When a Zn atom (with a share of the trapped electrons; neighbours O at 1.93, 1.95 and 2.01 Å; nearest metal Zn at 2.62 Å; 4.1 Å from the defect) at interstitial H (charge -1; as a hydroxyl; nearest metals Zn at 2.5 Å, Ga at 2.6 Å, Zn at 2.6 Å, Ga at 2.8 Å and In at 2.8 Å) in amorphous InGaZnO4 (cooled at 270 K/ps) is calculated with LAK on r2SCAN geometries (remark: such values missed their lab check; a learned potential made the glass; it may ionize in a larger cell; metals trap two of the electrons, and in HSE06 such forms are almost never as stable as charge +1), the ⁶⁷Zn quadrupolar coupling constant C_Q is 20.4 MHz and the EFG tensor asymmetry is 0.26.